Calculated properties

HSE06 run on an O vacancy with added 2 F near the interface of amorphous HfO2 on amorphous SiO2, 2.0 Å into the amorphous HfO2 from interface 1 (remark: one site in one model; involves a charge at which the stack's own anions bond to each other; this method missed its lab check) finished: Et − Ev (+2/0), a-HfO2 = 1.11 eV
TASK run on O vacancy in the vicinity of the a-Al2O3/a-HfO2 interface, 3.0 Å deep in the a-HfO2 layer measured from interface 1, bonded to 3 Hf (remark: one site in one model; a metastable level in HSE06; not converged with the cell's size; a lower structure may be missing; the same calculation in HSE06 missed its lab check) finished: Et − Ev (+2/+1), a-HfO2 = 3.71 eV